DFT results

- Q³ α-cristobalite SiO₂(101) surface (4.9 SiOH nm⁻²), band of the Hf-O stretch of OH bonded to Hf (mixed with the motion of the slab's own bonds; the higher in wavenumber of 2 such; one mode per cell) at the reacting site before the step O-Hf(C5H5)(OH)2* + H2O → O-Hf(OH)3* + CpH (earlier: HfCp(NMe2)3 binds at O-H and loses NMe2 as HNMe2, then H2O replaces the grafted group's NMe2 with OH, releasing HNMe2 (twice)), supercell cross-section 1.6 nm²: rev-vdW-DF2 (remark: such values missed their lab check in r2SCAN+rVV10; less sure, as it couples to atoms that were held) harm. freq. 659 1/cm
- α-gallium nitride, As–Li defect pair (As_N–Li_Ga), charge +1, spin 1/2, about C1 symmetry, nucleus: Ga with 4 N at 1.90 to 1.97 Å, 3.22 Å from the atom with the most spin: r2SCAN on HSE06 geometries (remark: a lower, rearranged state exists; the isotropic part lacks core polarization; in a test radical the isotropic part was over 25% off the all-electron value) A_iso(⁶⁹Ga) -25.4 MHz, anisotropic part (A∥ − a_iso)/2 of the ⁶⁹Ga hyperfine interaction -0.71 MHz
- cubic gallium phosphide, P on the Ga site (P_Ga), charge 0, C3v symmetry, local vibrational mode: the 3rd highest of 3, mostly of atoms other than the defect's P, in a phonon gap: r2SCAN meta-GGA fraction of the mode's kinetic energy on one P atom 2.23 Å from the defect P (largest among 3 such atoms) 0.26, 2nd largest fractional contribution to the kinetic energy of the mode among the 3 phosphorus atoms 2.23 Å from the defect's phosphorus atom 0.24, KE_atom/KE_mode for P at 2.23 Å from the defect P (rank 3 of 3 such atoms, largest share first) 0.22, proportion of the vibrational mode's kinetic energy localised on the phosphorus of the defect 0.03
- wurtzite-type ZnO with sodium substituted on 8.33% and scandium on 8.33% of the cation sites, no applied stress, one SQS realization with cell contents Zn₄₀Na₄Sc₄O₄₈: DFT-LDA (remark: not checked against measurements) lattice constant a 3.245 Å, c-axis lattice parameter 5.137 Å
- amorphous In-Ga-Zn oxide (In:Ga:Zn = 1:2:1), O atom (bonded to 1 Ga and 2 Zn; 2.89 Å from the defect) at an O vacancy (charge 0; the missing O was bonded to 1 In and 2 Ga; nearest metals Ga at 1.5 Å, Ga at 1.8 Å, In at 2.9 Å, In at 2.9 Å and Zn at 3.2 Å): r2SCAN meta-GGA (remark: such values missed their lab check; a learned potential made the glass) ¹⁷O NMR quadrupolar coupling parameter C_Q 5.08 MHz, EFG asymmetry parameter η 0.63
- TiN(111):O (full layer at next-N sites) with H on 1 in 3 O, band of the antisymmetric Ti-O stretch of O bonded to Si and three Ti (2 modes per cell) at the reacting site after the step O-H* + SiMe3(NMe2) → O-SiMe3* + HNMe2, supercell cross-section 0.9 nm²: rev-vdW-DF2 (remark: an idealized termination; the product may have lower forms) mean bond distance of the stretching bonds 2.170 Å
- a-Ga-Zn-O (cation ratio Ga:Zn = 1:2), O atom (bonded to 2 Ga and 2 Zn; 2.74 Å from the defect) at an O vacancy holding one H (charge +1; as H on metal; the missing O was bonded to 3 Ga; nearest metals Ga at 1.8 Å, Ga at 1.9 Å, Ga at 2.5 Å, Zn at 3.4 Å and Zn at 3.6 Å): r2SCAN meta-GGA (remark: not checked against measurements; a learned potential made the glass; includes a lasting rearrangement of the glass; without the cell's charged background, about 0.2 eV higher per unit of positive charge; with the core hole its sign may differ) initial-state O 1s core-level binding energy shift relative to the O average in the defect-free film 0.12 eV, change in the atom's initial-state O 1s binding energy on introducing the defect -0.23 eV
- Cl substituting for Cu at the metastable form of the coincidence interface of Al-terminated θ-CuAl₂(001) with N-terminated WC-type TaN(0001), most open Cu site substituted (one solute per 1.08 nm²), 3:15 commensurate cells, misorientation 15°, TaN strains 0.1% and -3.7%: r2SCAN meta-GGA (remark: not checked against measurements; an idealized interface, with no sites tried inside the TaN; the clean interface may be only metastable; a lower structure may exist; the solute relaxes over 1 Å off that site) segregation energy from its most stable form, off the lattice sites beside an empty Cu site, in bulk CuAl2 (negative if bound) -2.61 eV
- reactant complex of the gas-phase protolysis Hf(N(CH3)2)3Cp + HCOOH → Hf(N(CH3)2)3(HCOO) + CpH, spin multiplicity 1: ωB97X-D3(BJ) length of the Hf–C bond that is cleaved in the reaction 2.49 Å, Hf–C Mayer BO (bond cleaved in the reaction) 1.72, length of the H–O bond that is cleaved in the reaction 1.07 Å, H–O Mayer BO (bond cleaved in the reaction) 0.74, Hf-O internuclear distance for the bond formed in going from reactants to products 3.97 Å, Mayer bond order of the Hf–O bond formed in the reaction 0.05
- dinickel silicide (Ni₂Si) (Pnma, no. 62), Br at a vacancy trap on the Si sublattice, Si vacancy creation plus Br insertion beside 10 Ni, chemical potentials set by Br₂ gas and pure silicon: r2SCAN meta-GGA (remark: not checked against measurements) dissolution energy neglecting zero-point vibrations 4.49 eV, ZPE-corrected solution energy 4.51 eV
- a-In-Zn-O (cation ratio In:Zn = 1:5), Zn atom (bonded to 4 O; 2.23 Å from the defect) at interstitial H (charge +1; as a hydroxyl; nearest metals Zn at 2.2 Å, Zn at 2.3 Å, Zn at 2.5 Å, Zn at 2.8 Å and Zn at 2.9 Å): HSE06 on r2SCAN geometries (remark: such values missed their lab check; a learned potential made the glass; the sign means little, as η is near 1) ⁶⁷Zn C_Q -21.1 MHz
- otherwise H-saturated Ge(001)(2×1), reaction H* + Br* → HBr(g) (recombinative desorption) at neighbouring atoms of two dimers in one row (Ge-H and Sn-Br), periodic surface cell, 2.56 nm²: r2SCAN+rVV10 (remark: not checked against measurements) energy change of reaction, final state = separated products 2.36 eV, reaction energy ΔE before by-product desorption, products adsorbed 2.14 eV, desorption energy of the volatile product 0.22 eV
- GaAs (001) (beta2(2x4) reconstruction, otherwise clean), reaction C(CH3)3* → H* + CH2C(CH3)2(g) (β-hydride elimination; the group's β H atom goes to the Ga atom that bore the alkyl) at a threefold atom at the trench's edge and the dimer atom that it bears (Ga-C(CH3)3 and bare As), periodic surface cell, 2.55 nm²: r2SCAN+rVV10 (remark: not checked against measurements) energy change of reaction, final state = separated products 1.35 eV, reaction energy ΔE before by-product desorption, products adsorbed 0.94 eV, desorption energy of the volatile product 0.41 eV
- molybdenum phosphide (MoP) (P-6m2, no. 187), rhenium impurity atoms dissolved, rich limits from the elemental reference phases or the onset of spontaneous vacancy formation, neglecting secondary compound phases: r2SCAN meta-GGA (remark: not checked against measurements) equilibrium E_a for interstitial diffusion from the ground-state site, Mo-rich 7.42 eV, equilibrium E_a for interstitial diffusion from the ground-state site, P-rich 8.83 eV
- dissociation of adsorbed SiH₄ into adsorbed SiH₃ and adsorbed H on the Si-terminated (011) surface of MnP-type RhSi (b < a < c setting) precovered with 8.8 Cl per nm², cell cross-section 1.58 nm^2: RPBE//rev-vdW-DF2 (remark: any barrier to entering the layer is left out; the saddle is mainly another motion than the bond's breaking) E_TS relative to the gas-phase reactant 1.23 eV
- entrance-channel complex of the gas-phase TaF₅ + CH₃CH₂OH → Ta(CH₃CH₂O)F₄ + HF protolysis, spin multiplicity 1: ωB97M-V//ωB97X-D3(BJ) (remark: not checked against measurements) enthalpy at 298 K with respect to the infinitely separated reactants -113.0 kJ mol⁻¹
- fluorine in-diffusion at Rh(111), the most weakly bound atom of an adsorbed layer of 5.3 F atoms/nm² (3 per cell), with the others left on the surface, from its most stable site on the surface to that 2.15 to 4.3 Å deep: rev-vdW-DF2 + harmonic transition-state theory (remark: not checked against measurements; a lower route may have been missed) rate constant at 200 °C expressed as log₁₀(k/s⁻¹) -49.7, rate constant at 300 °C expressed as log₁₀(k/s⁻¹) -39.0, rate constant at 400 °C expressed as log₁₀(k/s⁻¹) -31.4
- Mo (Im-3m), ordered alloy with Ta on 1 of 16 Mo sites, neutral Mo15Ta cell of symmetry Pm-3m, in tension along [100], other stresses relaxed: GGA-PBEsol true tensile stress at 13.8% strain 29.8 GPa, true tensile stress at 15% strain 28.7 GPa
- hydroxylated rutile SnO2(110), with 4.7 terminal OH and 4.7 bridging OH per nm², reaction O-H* + Ga(NMe2)3 → O-Ga(NMe2)2* + HNMe2 (first ligand exchange), 1.29 nm² cell: r2SCAN+rVV10 (remark: this method missed its lab check on barriers; no saddle was found; sensitive to the slab's thickness; the barrier from the intact adsorbed state is unknown; the path ends above the lowest product, and the step's own rise may be far lower) overall barrier height, largest energy difference between any state and a later, higher one, counting desorption 1.78 eV
- uncovered, distorted (100) face of TaN in its cubic phase, surface Ta atom (bonded to 5 N, and to O of the adsorbate; 0.4 Å below the adsorbate-free surface's top heavy atom; one of 2 alike) beside intact adsorbed O3, surface coverage 0.65 nm⁻²: r2SCAN ΔSCF on r2SCAN+rVV10 geometries (remark: its lab check passed, but had no case like this; the thin slab distorts; the surface is metastable, as it has a lower form; the slab is probably too thin, so it may be 0.4 eV off; at best metastable, as a reacted form is lower) Ta 4f7/2 binding energy shift relative to the substrate peak -0.02 eV, Ta 4f7/2 initial-state shift vs. the substrate line -0.29 eV, ΔBE_final(Ta 4f7/2) vs. substrate peak 0.27 eV
- O-site vacancy in 5:1 In:Si amorphous oxide (cation atomic ratio), E_F − E_CBM = 0, Δμ = 0 with respect to ½O₂: DD-PBE0 (remark: a learned potential made the glass; not checked against measurements) std. dev. of formation energy over sites, q = +2 0.79 eV
- alpha-alumina, Ge–Ge defect pair (Ge_Al–Ge_Al), energetically preferred configuration in each charge state: HSE06 hybrid DFT (remark: the pair may not be bound; its two charges lie on unlike sites or axes; not checked against measurements) trap level E_t − E_v (2+/0) 5.11 eV, pressure coefficient of the (+2/0) charge transition level with respect to the valence band edge 28 meV/GPa, pressure coefficient of E_C − ε(+2/0) 24 meV/GPa
- β-Si₃N₄(0001) covered with NH₂ (6.0 nm⁻²) and NH (6.0 nm⁻²), band of the symmetric N-H stretch of NH2 bonded to Si (one mode per cell) at the reacting site after the step Ru(dmbd)(CO)3 → Ru(dmbd)(CO)2* + CO (dmbd = 2,3-dimethylbutadiene), supercell cross-section 1.5 nm²: GGA-PBEsol (remark: the product may have lower forms) mean bond distance of the stretching bonds 1.024 Å
- amorphous phase of Na₂Si₂O₅, one H2O molecule, at one cell's bottleneck, in a ring of 4 Na, 2 Si and 6 O atoms, centred 1.45 Å from the nearest atom of the undisturbed glass, closest contact H to O 1.53 Å: PBE0-D3(BJ) on r2SCAN+rVV10 geometries (remark: not checked against measurements; a learned potential made the glass; bonds of the glass change; for the intact gas, which may also react with the glass; a lower path may be missing) energy barrier for permeation from the gas phase to the highest saddle point on the most favourable path through the glass -0.33 eV, overall diffusion barrier along the optimal minimum-energy path (MEP) through the glass, referenced to the lowest-energy site 0.92 eV